DFT results

We ran r2SCAN+rVV10 on a shorted capacitor of wurtzite AlN (0001) between Ti-ended TiN(111) electrodes (8 cation planes thick, rock-salt TiN strained to fit the film, abrupt single-domain model, with 1/3 N added for each outermost cation at its top interface, polarized away from the top interface) (remark: the same calculation in HSE06 missed its lab check) and found that its electron Schottky barrier height with polarization pointing away from the interface is 2.97 eV, its electron Schottky barrier height with polarization pointing toward the interface is 2.50 eV, its hole barrier Φ_h at the interface with negative bound polarization charge is 1.94 eV and its hole injection barrier at the electrode to which the polarization points is 2.41 eV.
We ran TASK on r2SCAN+rVV10 geometries on a shorted capacitor of polar (Pca21) Hf0.5Zr0.5O2 (001) between RuAl(110) electrodes (8 cation planes thick, ordered alloy, CsCl-type RuAl strained to fit the film, abrupt single-domain model, polarization counted from cubic fluorite, with 1/2 O added for each outermost cation at its top interface, polarized away from the top interface) (remark: the same calculation in HSE06 missed its lab check) and found that its electron Schottky barrier height with polarization pointing away from the interface is 2.03 eV, its electron Schottky barrier height with polarization pointing toward the interface is 2.04 eV, its hole barrier Φ_h at the interface with negative bound polarization charge is 3.32 eV and its hole injection barrier at the electrode to which the polarization points is 3.30 eV.
When a shorted capacitor of polar (Pca21) Hf0.5Zr0.5O2 (001) between Ti-ended TiN(111) electrodes (8 cation planes thick, ordered alloy, rock-salt TiN strained to fit the film, abrupt single-domain model, polarization counted from cubic fluorite, with Hf in place of all the outermost cations at its top interface, polarized toward the top interface) is calculated with spin-polarized r2SCAN+rVV10 on geometries relaxed without spin (remark: the same calculation in HSE06 missed its lab check), the electron Schottky barrier height with polarization pointing away from the interface is 0.89 eV, the electron Schottky barrier height with polarization pointing toward the interface is 1.00 eV, the hole barrier Φ_h at the interface with negative bound polarization charge is 3.74 eV and the hole injection barrier at the electrode to which the polarization points is 3.63 eV.
We ran LDA on r2SCAN+rVV10 geometries on the Ru(0001)/w-Al₀.₆₇Sc₀.₃₃N(0001)/Ru(0001) junction in short circuit (8 cation planes thick, ordered alloy with zigzag chains of the rarer cation, hcp Ru strained to fit the film, abrupt single-domain model, with 1/3 N added for each outermost cation at its top interface, polarized toward the top interface) (remark: the same calculation in HSE06 missed its lab check) and found that its electron Schottky barrier height with polarization pointing away from the interface is 1.08 eV, its electron Schottky barrier height with polarization pointing toward the interface is 1.55 eV, its hole barrier Φ_h at the interface with negative bound polarization charge is 1.71 eV and its hole injection barrier at the electrode to which the polarization points is 1.24 eV.